[DD-r2SCANH with spin-orbit coupling] monoclinic BST 50/50 (BaSrTi₂O₆) (Cm): calculated band gap = 4.04 eV; vs lab value: Ba0.5Sr0.5TiO3 (alloy, Pm-3m): optical gap 3.05 eV (film, spin-coated at 5500 rpm on Si(100), annealed 850 C, reflectance Tauc plot)
[HSE06] orthorhombic lithium tetrathioantimonate (Li₃SbS₄) (Pmn2₁): calculated band gap = 3.34 eV
[HISS] cubic Ga₃BaSCl₃ (Pm3̄m): calculated band gap by HISS = 1.33 eV, calculated excess of the least direct gap over the band gap by HISS = 0.00 eV
[r2SCAN] cubic WKO₃ (Pm3̄m): root-mean-square Fermi velocity = 8.18 10⁵ m/s